Crystal	Symmetry	Method	Result
Sn8Ag3Ba3	C2/m	r2SCAN meta-GGA	states at Fermi level with spin-orbit coupling 0.31 per eV per atom
Cr2MnTe4	Fdd2	r2SCAN meta-GGA	states at Fermi level with spin-orbit coupling 0.38 per eV per atom
Cu2Pt9Ti	P4/mmm	r2SCAN meta-GGA	states at Fermi level with spin-orbit coupling 0.99 per eV per atom; cohesive energy with spin-orbit coupling 5.29 eV/atom
RhIr3	Cmmm	r2SCAN meta-GGA	states at Fermi level with spin-orbit coupling 0.98 per eV per atom; cohesive energy with spin-orbit coupling 6.13 eV/atom
Al4Au5	Immm	r2SCAN meta-GGA	states at Fermi level with spin-orbit coupling 0.21 per eV per atom
AgTl2TeO6	R3	r2SCAN meta-GGA	states at Fermi level with spin-orbit coupling 0.22 per eV per atom
PaLaLi2Te4	P2/m	r2SCAN+rVV10	states at Fermi level with spin-orbit coupling 0.51 per eV per atom
Ca3LaTl4	R-3m	r2SCAN meta-GGA	states at Fermi level with spin-orbit coupling 0.65 per eV per atom